{"compound": "Th3SnO7", "space_group": "P4/nmm", "method": "DD-r2SCANH with spin-orbit coupling", "computed band gap Eg [eV]": 3.4}
{"compound": "Zn35SnTe36", "space_group": "P3m1", "method": "r2SCAN+rVV10", "formation enthalpy [eV atom⁻¹]": -0.5}
{"compound": "Ga8Al7Ge2SiAs14", "space_group": "Cm", "method": "r²SCAN", "modulus of elasticity in shear [GPa]": 39, "elastic modulus [GPa]": 99}
{"compound": "BeSc2S4", "space_group": "Pnma", "method": "r²SCAN", "bulk modulus K [GPa]": 82}
{"compound": "sarcopside-type Ni3(PO4)2", "space_group": "P21/c", "method": "r2SCAN+U", "remark": "the magnetic order is undecided", "net spin moment [μB per atom]": 0.2}
{"compound": "BaCaCdGa2GeO8", "space_group": "Pc", "method": "r2SCAN+U, scaled to measurement", "r2SCAN+U-derived photon energy of Mn(II) emission [eV]": 2.31}
{"compound": "(H3O)HgF3", "space_group": "R3c", "method": "r2SCAN+rVV10", "net spin moment [μB per atom]": 0.0}
{"compound": "Sr3Pr4O9", "space_group": "C2/m", "method": "r²SCAN", "energy cost of the most favourable interchange of two atoms of different species [eV]": 0.05}
{"compound": "La4Zn2TaVO12", "space_group": "P-1", "system": "neutral Zn vacancy, Zn-rich", "method": "r²SCAN", "energy of formation [eV]": 0.8}
{"compound": "HfFe6Ga6", "space_group": "Immm", "method": "r²SCAN", "modulus of elasticity in shear [GPa]": 77, "elastic modulus [GPa]": 195}
{"compound": "Na2Pd3Pt3GeSi3", "space_group": "Cmmm", "method": "r²SCAN", "formation enthalpy [eV atom⁻¹]": -0.7}
{"compound": "Sc6Ti3C8", "space_group": "P-31m", "method": "r²SCAN", "net spin moment [μB per atom]": 0.0}
{"compound": "B2 TiCo", "system": "elements: metals", "method": "r²SCAN", "energy cost of the most favourable interchange of two atoms of different species [eV]": 2.43}
{"compound": "Pb2Sc5Zr2N6", "space_group": "P6_3/mmc", "method": "r2SCAN+rVV10", "modulus of elasticity in shear [GPa]": 99, "elastic modulus [GPa]": 239}
{"compound": "Cs3Cu6Ti2ReTe4Se8", "space_group": "P1", "system": "neutral vacancy on the Cu sublattice (VCu), Cu-rich limit", "method": "r²SCAN", "energy of formation [eV]": 0.8}
{"compound": "Mg3B2N4", "space_group": "I2_13", "system": "(211)-oriented surface", "method": "r²SCAN", "surface energy [J/m^2]": 1.3}
{"compound": "Bi5HfO7(NO3)4F", "space_group": "P1", "method": "optB86b-vdW", "cell volume per atom [Å^3/atom]": 13}
{"compound": "gallium arsenate", "space_group": "P2_1/c", "method": "HSE", "computed band gap Eg [eV]": 3.2}
{"compound": "AcTe3", "space_group": "P2_1/m", "system": "(102)-oriented surface", "method": "r2SCAN+rVV10", "surface energy [J/m^2]": 0.4}
{"compound": "TiV2O7", "space_group": "C2", "method": "r²SCAN", "modulus of elasticity in shear [GPa]": 43, "elastic modulus [GPa]": 109}
{"compound": "Rb5Ti4O6F9", "space_group": "C2/m", "method": "HSE", "computed band gap Eg [eV]": 4.3}
{"compound": "Ta4WGe3", "space_group": "I4/mcm", "system": "(321) surface", "method": "r²SCAN", "surface energy [J/m^2]": 2.1}
{"compound": "Ba3Mo2O7", "space_group": "I4/mmm", "method": "r2SCAN, with faces that a learned potential relaxed and DFT didn't", "5 nm particle formation energy from slabs optimized with a machine learning potential rather than DFT [eV atom⁻¹]": -2.549}
{"compound": "MgCrN2", "space_group": "P63/mmc", "method": "r²SCAN", "cell volume per atom [Å^3/atom]": 9}